Calculated properties

| formula | space group | case | method | remark | result |
|---|---|---|---|---|---|
| aqueous conversion of [WO2(C7H4O3)(OH)2]²⁻ (distorted octahedral, singlet, ligand bound by 1 carboxyl O and 1 phenolic O) to [WO2(C7H5O3)(OH)3]²⁻ (octahedral, singlet, ligand bound by 1 carboxyl O, protonated at phenolic O) | - | balanced by liquid water; ligand, in any protonation state: salicylate | r2SCAN-D4/SMD//B3LYP-D4 with no outer waters | not checked against measurements | standard-state Gibbs free energy change (25 °C) 21.5 kJ mol⁻¹ |
| beta-Ga2O3 | C2/m | Mg on Ga's site next to interstitial Ga, charge 0, on the Ga site with 6 O at 1.94 to 2.08 Å, atom: Mg with 6 O at 1.90 to 2.24 Å and 1 Ga at 2.56 Å, part of the defect | PBEsol ΔSCF on r2SCAN geometries | such values missed their lab check, which had only other elements; the frozen core may make Mg's shifts 10 to 20% too large | Mg 2p core-level shift with respect to Mg_Ga in the -1 charge state 1.05 eV |
| low quartz (SiO₂) | - | zirconium–sulfur defect pair (ZrSi–SO), M_tot = 1 μ_B at q = +3, M_tot = 0 μ_B at q = +2, metastable state at q = +2 | DFT-r2SCAN | it has rearranged away from the named sites; an unsure charge correction | mass-weighted lattice relaxation ΔQ between the +3 and +2 charge states 9.77 amu^½ Å; maximum atomic displacement between charge states +3 and +2 0.70 angstrom |
| pristine aluminum (111) substrate | - | N atom (bonded to O and N) of intact adsorbed N2O, adsorbate coverage of 0.91 per nm² | PBEsol ΔSCF on r2SCAN+rVV10 geometries | its lab check passed, but had no case like this; at best metastable, as a reacted form is lower | E_B(N 1s) (E_F = 0, calibrated to one experimental line) 398.91 eV |
| Pd on one Si site 5.1 Å below the Si-terminated C49-TiSi₂(021) surface | - | cell axes ordered a < c < b | BEEF-vdW on rescaled rev-vdW-DF2 geometries | the same calculation in rev-vdW-DF2 missed its lab check on pure metals; the real surface would probably be partly covered by its own adatoms | Pd-for-Si substitution energy vs. solid palladium and silicon 0.17 eV |
| vacant O site in amorphous In–Ga–Mg oxide (In:Ga:Mg = 1:1:1) | - | site average | DFT-r2SCAN | a learned potential made the glass; probably too shallow; leaves out levels buried in the valence band, so may be too shallow | position of the filled Kohn-Sham defect state relative to the CBM, q = 0 -1.09 eV |
| TiF4 adsorbed on Al-terminated γ-TiAl(110) precovered with 6.6 C2H5 per nm² | - | 1.37 nm² cell | rev-vdW-DF2 | the surface itself rearranges; the layer rearranges into a higher form than its reference, and a lower one may exist; may include a further rebuilding of the surface | nearest surface Al distance from adsorbate Ti 2.74 angstrom; nearest-neighbour distance from adsorbate Ti to surface Ti 2.98 angstrom; nearest surface Al distance from adsorbate F 1.81 angstrom; maximum Ti-F bond length within the adsorbate 2.10 angstrom |
| gaseous Rh(OOH)F5 | - | - | ωB97X-D3(BJ) | spin-contaminated; a ground state's spin is unsure; a species has a lower, rearranged form | electric dipole magnitude 7.09 D |
| sapphire (Al₂O₃) | - | hafnium–fluorine defect pair (HfAl–FO), charge -1, spin 1/2, about C1 symmetry, nucleus: Al with 5 O at 1.89 to 2.05 Å, 3.05 Å from the atom with the most spin | r2SCAN on HSE06 geometries | - | ²⁷Al nuclear quadrupole coupling constant (NQCC) -9.74 MHz; local spin population from Voronoi analysis -0.015 electrons |
| beta-Si₃N₄ | P6₃/m | silver interstitial defect (Agᵢ), charge -2, spin 1/2, about Cs symmetry, nucleus: N with 3 Si at 1.73 to 1.77 Å, 3.38 Å from the atom with the most spin, mean of 2 alike | DD-PBE0 on HSE06 geometries | this charge is never the stable one | ¹⁴N isotropic hyperfine coupling constant 8.29 MHz; ¹⁴N dipolar HFCC A_dip (A∥ = A_iso + 2A_dip) 1.23 MHz; quadrupolar coupling constant C_Q for nitrogen-14 -2.31 MHz; local spin population from Voronoi analysis 0.028 electrons |
| diamond cubic Si | - | nitrogen–carbon defect pair (Nᵢ–C_{Si}), total magnetic moment 0 μB for q = +1 and 1 μB for q = 0 | HISS | this method missed its lab check | (0/+1) thermodynamic transition level above the valence band edge 0.63 eV; donor ionization energy (0/+1) 0.80 eV |
| gaseous TiEtCl3 | - | name: trichloro(ethyl)titanium | G0W0@ωB97X-D3(BJ)//ωB97X-D3(BJ) | not checked against measurements | binding energy of occupied level 7, counted from the highest, with levels of like energy grouped 13.2 eV; binding energy of occupied level 8, counted from the highest, with levels of like energy grouped 13.5 eV; binding energy of occupied level 9, counted from the highest, with levels of like energy grouped 13.9 eV; binding energy of occupied level 10, counted from the highest, with levels of like energy grouped 15.2 eV; binding energy of occupied level 11, counted from the highest, with levels of like energy grouped 16.0 eV; binding energy of occupied level 12, counted from the highest, with levels of like energy grouped 20.7 eV |
| decomposition of MoBr₄* to MoBr₃* + Br* over silicon-terminated Mo₃Si(110) with preadsorbed chlorine (7.4 atoms/nm²) | - | lateral cell area: 1.35 nm² | RPBE//rev-vdW-DF2 | the layer rearranges into a higher form than its reference, and a lower one may exist; it binds differently on the clean surface | ΔE_TS relative to the clean surface (gas-phase reference for both) 2.27 eV |
| reaction Ru(acac)3* → Ru(CH3C(O)CC(CH3)O)(acac)2* + H* on Al-terminated RuAl(100) precovered with 22.3 Ru per nm² | - | 1.61 nm² cell, acac: acetylacetonate | rev-vdW-DF2 | this method missed its lab check on clean surfaces' barriers; the search may have missed a lower arrangement of the layer; it binds differently on the clean surface | ΔE_TS relative to the clean surface (gas-phase reference for both) -4.73 eV |
| phosphorus diffusion along the CSL heterointerface of Cu(111) and β-phase Si₃N₄(0001) | - | 9:1 lattice match, 0° rotation, strains of -0.3% and -0.3% in Si₃N₄ | DFT-PBEsol | the same calculation in r2SCAN missed its lab check; an idealized interface; may depend on the cell's width | change in diffusion activation energy from bulk to boundary (direction of lowest activation energy) 0.06 eV; difference between grain-boundary and bulk activation energies plus segregation energy (lowest-barrier direction) -0.42 eV |
| bixbyite-phase Y₂O₃(111) after hydroxylation, with 3.1 OH/nm² in bridging positions | - | surface Y atom (bonded to 6 O, and to Cl of the adsorbate; 0.9 Å below the adsorbate-free surface's top heavy atom) beside reacted MoO2Cl2 (split into ClMoO2 (on O and Y) and Cl (on Y)), adsorbate coverage of 0.52 per nm² | PBEsol ΔSCF on r2SCAN+rVV10 geometries | its lab check passed, but had no case like this; other products may be lower; less sure for a transition metal in a compound | ΔE_B(Y 3d5/2) relative to the substrate line 0.50 eV |
| 4H-SiC | P63mc | S on C's site next to vanadium (V, which isn't a vacancy) on Si's site, in its lowest form at each charge | DFT-HSE06 | not checked against measurements | ΔE_f (q = +1, E_F = E_VBM) at a hydrostatic volume change ΔV/V_0 = -1.5% 285 meV; ΔE_f (q = +1, E_F = E_VBM) at a hydrostatic volume change ΔV/V_0 = +1.5% -279 meV; change in defect formation energy at -2% biaxial strain in the (001) plane for charge state +1, with the Fermi level at the VBM 977 meV; change in defect formation energy at +2% biaxial strain in the (001) plane for charge state +1, with the Fermi level at the VBM -781 meV; change in defect formation energy at -1% strain under uniaxial stress along [100] for charge state +1, most favorable orientation, Fermi level at the VBM 239 meV; change in defect formation energy at +1% strain under uniaxial stress along [100] for charge state +1, most favorable orientation, Fermi level at the VBM -143 meV |
| Nb₂N | P3̄1m | hafnium replacing niobium (HfNb), Δμ_i ≤ 0 and vacancy E_f ≥ 0 as the only bounds on the rich limits, no limits from other compounds | optB86b-vdW on r2SCAN geometries | not checked against measurements | solution energy of Hf under Nb-rich conditions, relative to bulk Hf -0.58 eV; solution energy of Hf under N-rich conditions, relative to bulk Hf -2.16 eV |
| orthorhombic Hf₀.₅Zr₀.₅O₂ sandwiched between W(001) electrodes | - | O atom (bonded to 2 Hf at 2.12 to 2.26 Å and 2 Zr at 2.17 to 2.23 Å; 3.6 Å from the defect's centre; 4.1 Å into the orthorhombic Hf0.5Zr0.5O2 from the electrode's outer plane that the polarization points towards) at interstitial H (1.4 Å outside the electrode's outer plane that the polarization points towards) in a stack | PBEsol ΔSCF on r2SCAN geometries | atoms' shifts narrowly missed their lab check; one small model of the interface; the shift's zero is unsure by a few tenths of an eV | O 1s core-level binding-energy shift relative to the mean line 3 to 5.5 Å from the metal in the defect-free orthorhombic Hf₀.₅Zr₀.₅O₂ 0.18 eV; initial-state part of the O 1s shift (relative to the mean line 3 to 5.5 Å from the metal in the orthorhombic Hf0.5Zr0.5O2 without the defect) 0.24 eV; final-state (screening) part of the O 1s shift (relative to the mean line 3 to 5.5 Å from the metal in the orthorhombic Hf0.5Zr0.5O2 without the defect) -0.06 eV |
| the second intermediate in the aqueous cleavage of the Ge-Ge bond of Ge(GeH3)2F-GeH3 (a cluster model of germanium) by OH⁻ | - | 3 further explicit waters, etchant at 1 mol/L, associative path; at this point: with the bond broken and a new group on the center | ωB97M-V/SMD//B3LYP-D4 | - | IAO net charge q(Ge) of the central atom 0.95 e; IAO atomic charge on the departing Ge atom -0.42 e; Wiberg bond index of the newly formed Ge–O bond 0.78 |
| O vacancy with added H near the Si₄O₅N₂/Si(001) interface | - | in the amorphous Si₄O₅N₂, 0.6 Å away from interface 1 | DFT-HSE06 | one site in one model; not checked against measurements | binding energy of H relative to a free H atom (positive if bound), charge state +1 before and after binding 4.04 eV; binding energy of H relative to a free H atom (positive if bound), charge state 0 before and after binding 3.05 eV; binding energy of H relative to a free H atom (positive if bound), charge state -1 before and after binding 4.09 eV; E_b vs. free H atom (E_F = E_V of Si, positive if bound) 3.42 eV; BE relative to gas-phase atomic H (E_F = (E_C + E_V)/2 of Si, positive = favorable binding) 3.05 eV; BE relative to gas-phase atomic H (E_C − E_F = 0 in Si, positive = favorable binding) 3.60 eV |
| Nb₄N₃ | I4/mmm | gallium diffusion via vacancies, on the Nb sublattice, in a pair with one Nb vacancy | DFT-r2SCAN | - | Bader charge on Ga in the most stable configuration 0.72 e; magnetic moment of the gallium atom in the minimum-energy configuration 0 Bohr magnetons; defect relaxation volume in the ground state -4.1 Å3; shortest Ga–N interatomic distance in the most stable configuration 2.23 angstrom; shortest Ga–Nb interatomic distance in the most stable configuration 2.75 angstrom |
| polar orthorhombic (Pca21) Hf0.5Zr0.5O2 with Pr on 12.5% of the cation sites and compensating vacancies on 3.12% of the O sites | - | stress-free, one quasi-random Hf14Zr14Pr4O62 cell | DFT-r2SCAN | not checked against measurements | B_H 190 GPa; G_H 85 GPa |
| reactant complex of the gas-phase protolysis Cu(dmap)2 + HCOOH → Cu(HCOO)(dmap) + Hdmap | - | doublet; Hdmap: 1-dimethylamino-2-propanol, dmap: 1-dimethylamino-2-propoxide | ωB97X-D3(BJ) | - | copper–oxygen distance for the bond that the reaction cleaves 1.91 angstrom; Mayer bond order of the Cu–O bond broken in the reaction 1.01; hydrogen–oxygen distance for the bond that the reaction cleaves 1.06 angstrom; Mayer bond order of the H–O bond broken in the reaction 0.77; r_Cu–O (bond formed during the reaction) 3.90 angstrom; Mayer bond order of the Cu–O bond formed in the reaction 0.00 |
| Cl_O defect in melt-quenched amorphous InGaZnO₄ (quench rate: 270 K/ps) | - | on a threefold-coordinated O site with Ga (1.82, 1.84 Å) and In (2.31 Å) neighbors in the pristine host | DFT-r2SCAN | a learned potential made the glass; not checked against measurements; one site in one model; one of its charges may have a lower form; may include the glass's own relaxation; includes a lasting rearrangement of the glass | (−1/+1) thermodynamic transition level below the conduction band edge -0.57 eV |
| H2O adsorbed on Mo(110) precovered with 1.7 PhEt per nm² | - | 1.75 nm² cell, PhEt: ethylbenzene | r2SCAN+rVV10//rev-vdW-DF2 | the same calculation in rev-vdW-DF2 missed its lab check on clean surfaces; the search may have missed a lower arrangement of the layer; the clean surface's cell may differ in width | ΔE_ads relative to the clean surface (positive = weaker adsorption) 0.15 eV |
| non-crystalline In–Ga–Zn oxide with [In]:[Ga]:[Zn] = 5:1:6 | - | In atom (bonded to 6 O; 2.68 Å from the defect) at interstitial H (charge +1; as a hydroxyl; nearest metals In at 2.5 Å, In at 2.6 Å, In at 2.7 Å, Ga at 2.7 Å and Zn at 3.0 Å) | DFT-r2SCAN | such values missed their lab check, which had only other elements; a learned potential made the glass; the sign means little, as η is near 1 | ¹¹⁵In quadrupolar coupling constant C_Q -138 MHz; quadrupolar asymmetry parameter η_Q 0.97 |
| antipolar Pbca ZrO₂ (100) slab in vacuum (6 cation layers) | - | planes indexed using lattice constants 10.1, 5.3, 5.1 Å, after adsorption of 1 NH₃ on each face of the 27 Å² cell | r2SCAN+rVV10 | not checked against measurements; the bare film is only metastable; sensitive to the arrangement of H | change in ionization potential relative to the bare film (from the bulk VBM, averaged over both surfaces) -2.00 eV |
| gaseous Zn(iPr)2 | - | name: diisopropylzinc | binary-encounter-Bethe (BEB) theory on G0W0 levels//ωB97X-D3(BJ) | not checked against measurements | peak position of the electron-impact ionization cross section 75 eV |
| single Cs atom on free-standing ML 1H-WS₂ with an in-plane S divacancy, both vacancies in the top face at adjacent sites | - | adsorption site on approach from below | r2SCAN+rVV10 | - | Bader charge of Cs 0.90 e; local magnetic moment on the Cs atom from Hirshfeld partitioning 0.00 Bohr magnetons; M_tot 1 Bohr magnetons; minimum Cs–S distance 3.38 angstrom |
| uncoated AlN(101̄0) substrate | - | ordered monolayer of the carboxylic acid C7H6O2 (R-COOH → RCOO* + H*, R = phenyl, H* on a surface anion), 1-molecule cell, 3.24 molecules/nm² | rev-vdW-DF2 | this kind of calculation missed its lab check; such changes were mostly too negative | work function shift ΔΦ on coating (vacuum-level step, excluding band bending) -1.76 eV |
| the reaction Hf(NH2)Cl2* → Hf(NH)Cl2* + H* on Hf/N-terminated HfN(100) | - | - | harmonic transition-state theory on optB88-vdW//rev-vdW-DF2 | the same calculation in rev-vdW-DF2 missed its lab check on barriers; the barrier may be too low, as DFT didn't follow the whole path | decadic logarithm of the forward rate coefficient in s⁻¹ at 200 °C 7.4; decadic logarithm of the forward rate coefficient in s⁻¹ at 300 °C 8.4; decadic logarithm of the forward rate coefficient in s⁻¹ at 400 °C 9.0; log10 of the reverse rate constant in s⁻¹ at 300 °C, per site at unit coverages 2.9 |